Simulation summary

Compound & Space group & Case & Functional & Remark & Result \\
\hline
Zr$_8$Ir$_5$RhPd$_2$ & Cm & on the lattice of Zr8Ir5RhCo2 & DFT (r2SCAN) & - & D(E) averaged from about 0.4 eV below to about 0.4 eV above E$_F$ 0.639 states/eV per atom \\
ordered Mo$_{0.5}$W$_{2.5}$Ir$_2$Ni & Cm & +2.4% biaxial strain in the (001) plane & DFT (LDA) & - & D(E) averaged from about 0.4 eV below to about 0.4 eV above E$_F$ 0.792 states/eV per atom \\
V$_4$O$_9$ & Pnma & +1% uniaxial strain along [010] & DFT (r2SCAN) & doubtful: the average over energy may be far from the value at the Fermi level itself, and can even change the other way & D(E) averaged from about 0.4 eV below to about 0.4 eV above E$_F$ 0.178 states/eV per atom \\
Ba$_3$Mn$_2$FeO$_9$ & P3m1 & +0.75% biaxial strain in the (0001) plane & BEEF-vdW & - & D(E) averaged from about 0.4 eV below to about 0.4 eV above E$_F$ 0.468 states/eV per atom; near-E$_F$ spin polarization 27.03 %; highest spin magnetic moment among all atomic sites 3.252 μB \\
MoCo$_2$Pt & I4/mmm & at 10 GPa & DFT (PBEsol) & - & D(E) averaged from about 0.4 eV below to about 0.4 eV above E$_F$ 1.156 states/eV per atom; highest spin magnetic moment among all atomic sites 0.734 μB \\
C$_8$H$_7$Cl$_4$N$_2$O$_2$ & P2$_1$/m & at 4.5 GPa & HSE06+D3(BJ) & - & D(E) averaged from about 0.4 eV below to about 0.4 eV above E$_F$ 0.026 states/eV per atom \\
Hg2Sn2AsSb3 & Fmm2 & - & hybrid DFT (HSE06) & - & D(E) averaged from about 0.4 eV below to about 0.4 eV above E$_F$ 0.080 states/eV per atom \\
Sr3Au2Zn2As4 & P-3m1 & - & DFT (PBEsol) & - & D(E) averaged from about 0.4 eV below to about 0.4 eV above E$_F$ 0.107 states/eV per atom \\
ordered Ta$_{1.25}$Nb$_{0.75}$MnIn & I4mm & - & rSCAN & - & D(E) averaged from about 0.4 eV below to about 0.4 eV above E$_F$ 0.643 states/eV per atom \\
ZnCuAl$_4$O$_8$ & F$\bar{4}$3m & at 8 GPa & DFT (r2SCAN) & - & D(E) averaged from about 0.4 eV below to about 0.4 eV above E$_F$ 0.220 states/eV per atom; near-E$_F$ spin polarization -98.08 %; highest spin magnetic moment among all atomic sites 0.653 μB \\
ZnPdAg3 & Cm & - & DFT (PBEsol) & - & D(E) averaged from about 0.4 eV below to about 0.4 eV above E$_F$ 0.306 states/eV per atom \\
Ta$_2$TiWCo$_8$ & P$\bar{4}$m2 & at 2 GPa & LAK & - & D(E) averaged from about 0.4 eV below to about 0.4 eV above E$_F$ 0.959 states/eV per atom; near-E$_F$ spin polarization -11.43 %; highest spin magnetic moment among all atomic sites 1.769 μB \\
Al$_3$P$_2$As & C2/c & - & DFT (PBEsol) & - & D(E) averaged from about 0.4 eV below to about 0.4 eV above E$_F$ 0.338 states/eV per atom; E − E(Immm ordering) 0.987 meV atom⁻¹ \\
Co$_3$Pt$_4$Cu$_5$ & P3m1 & +0.75% uniaxial strain along [11-20] & hybrid DFT (HSE06) & - & D(E) averaged from about 0.4 eV below to about 0.4 eV above E$_F$ 0.337 states/eV per atom; near-E$_F$ spin polarization -6.95 %; highest spin magnetic moment among all atomic sites 2.346 μB \\
ordered SnW$_{0.5}$Mo$_{0.5}$Se$_4$ & P3m1 & +4.5% shear strain between [0001] and [1-100] & hybrid DFT (HSE06) & - & D(E) averaged from about 0.4 eV below to about 0.4 eV above E$_F$ 0.151 states/eV per atom \\
Fe9Co2Pt & P4/mmm & - & hybrid DFT (HSE06) & - & D(E) averaged from about 0.4 eV below to about 0.4 eV above E$_F$ 0.307 states/eV per atom; near-E$_F$ spin polarization -29.31 %; highest spin magnetic moment among all atomic sites 3.158 μB \\
Ag$_2$Cu$_4$Pd$_3$Sn$_3$ & P3m1 & - & DFT (r2SCAN) & - & D(E) averaged from about 0.4 eV below to about 0.4 eV above E$_F$ 0.298 states/eV per atom \\
MgHg$_2$Hf$_3$Ti$_3$Ag$_3$ & Cmm2 & +1% uniaxial strain along [010] & DFT (r2SCAN) & - & D(E) averaged from about 0.4 eV below to about 0.4 eV above E$_F$ 0.559 states/eV per atom; energy difference ΔE with respect to the unstrained lattice 0.314 meV atom⁻¹; uniaxial stress σ (positive in tension) 0.693 GPa \\
Sn$_4$WSe$_{10}$ & R3m & - & r2SCAN+rVV10 & - & D(E) averaged from about 0.4 eV below to about 0.4 eV above E$_F$ 0.208 states/eV per atom \\
ordered MoS$_{0.4}$Se$_{0.8}$Te$_{0.8}$ & P3m1 & - & rev-vdW-DF2 & - & D(E) averaged from about 0.4 eV below to about 0.4 eV above E$_F$ 0.534 states/eV per atom \\
W3MnSe8 & R-3m & - & DFT (LDA) & - & D(E) averaged from about 0.4 eV below to about 0.4 eV above E$_F$ 0.569 states/eV per atom; near-E$_F$ spin polarization 14.28 %; highest spin magnetic moment among all atomic sites 2.728 μB \\
Ti$_2$Cr$_2$CN$_3$ & Cmm2 & +0.5% uniaxial strain along [001] & DFT (PBEsol) & - & D(E) averaged from about 0.4 eV below to about 0.4 eV above E$_F$ 0.537 states/eV per atom; highest spin magnetic moment among all atomic sites 1.972 μB; energy difference ΔE with respect to the unstrained lattice 0.322 meV atom⁻¹; uniaxial stress σ (positive in tension) 2.624 GPa \\
La$_3$Sc$_3$P$_2$As$_3$Sb & Cm & - & HSE12s & - & D(E) averaged from about 0.4 eV below to about 0.4 eV above E$_F$ 0.093 states/eV per atom \\
UPt$_2$Ge$_2$ & I4/mmm & - & AM05 & - & D(E) averaged from about 0.4 eV below to about 0.4 eV above E$_F$ 1.652 states/eV per atom; highest spin magnetic moment among all atomic sites 2.168 μB \\
BaTl$_2$O$_4$ & Cmcm & +0.5% uniaxial strain along [001] & DFT (PBEsol) & - & D(E) averaged from about 0.4 eV below to about 0.4 eV above E$_F$ 0.234 states/eV per atom; energy difference ΔE with respect to the unstrained lattice 0.102 meV atom⁻¹; uniaxial stress σ (positive in tension) 0.470 GPa \\
Zr$_4$TaGe$_3$ & I4/mcm & - & vdW-DF3-opt1 & - & D(E) averaged from about 0.4 eV below to about 0.4 eV above E$_F$ 0.662 states/eV per atom \\
TcPdO$_4$ & P2$_1$/c & - & DFT (LDA) & - & D(E) averaged from about 0.4 eV below to about 0.4 eV above E$_F$ 0.539 states/eV per atom \\
OsBi$_6$O$_{12}$ & R$\bar{3}$ & at 8 GPa & DFT (PBEsol) & - & D(E) averaged from about 0.4 eV below to about 0.4 eV above E$_F$ 0.303 states/eV per atom \\
ordered Sc$_2$Ni$_3$Si$_{0.5}$Ge$_{0.5}$ & P$\bar{3}$m1 & +1.6% uniaxial strain along [11-20] & WC & - & D(E) averaged from about 0.4 eV below to about 0.4 eV above E$_F$ 0.641 states/eV per atom \\
Pt$_2$Ni$_3$TiAl$_6$ & Amm2 & +2.25% uniaxial strain along [100] & DFT (LDA) & doubtful: the average over energy may be far from the value at the Fermi level itself, and can even change the other way & D(E) averaged from about 0.4 eV below to about 0.4 eV above E$_F$ 0.474 states/eV per atom \\
TiAl$_3$Cu$_{12}$ & Fmm2 & -0.5% uniaxial strain along [100] & DFT (r2SCAN) & - & D(E) averaged from about 0.4 eV below to about 0.4 eV above E$_F$ 0.292 states/eV per atom; energy difference ΔE with respect to the unstrained lattice 0.259 meV atom⁻¹; uniaxial stress σ (positive in tension) -1.204 GPa \\
Ta$_3$W$_6$Mo$_2$ & C2/m & - & r2SCAN+rVV10 & - & D(E) averaged from about 0.4 eV below to about 0.4 eV above E$_F$ 0.417 states/eV per atom \\